DFT results

Zr6CN5 (#12) by r2SCAN => equilibrium crystal shape (ECS) elongation 1, equilibrium morphology flatness 1, Wulff-shape surface energy Σγ_hkl A_hkl/ΣA_hkl 1.63 J m⁻², formation energy of a 5 nm nanoparticle -1.627 eV atom⁻¹, degree of sphericity of the equilibrium crystal habit 0.81
InS (indium monosulfide) (#139) by r²SCAN+rVV10 => equilibrium crystal shape (ECS) elongation 1.75, equilibrium morphology flatness 1, relative area of the most exposed facet family in the Wulff construction 40 %, Wulff-shape surface energy Σγ_hkl A_hkl/ΣA_hkl 0.49 J m⁻², formation energy of a 5 nm nanoparticle -0.595 eV atom⁻¹, degree of sphericity of the equilibrium crystal habit 0.91
CaCu3Rh4O12 (#204) by r2SCAN => equilibrium crystal shape (ECS) elongation 1, equilibrium morphology flatness 1, relative area of the most exposed facet family in the Wulff construction 50 %, Wulff-shape surface energy Σγ_hkl A_hkl/ΣA_hkl 1.44 J m⁻², formation energy of a 5 nm nanoparticle -1.016 eV atom⁻¹, degree of sphericity of the equilibrium crystal habit 0.94
SrZnSb2 (#62) by r²SCAN+rVV10 => equilibrium crystal shape (ECS) elongation 1.09, equilibrium morphology flatness 1, relative area of the most exposed facet family in the Wulff construction 44 %, Wulff-shape surface energy Σγ_hkl A_hkl/ΣA_hkl 0.59 J m⁻², formation energy of a 5 nm nanoparticle -0.555 eV atom⁻¹, degree of sphericity of the equilibrium crystal habit 0.90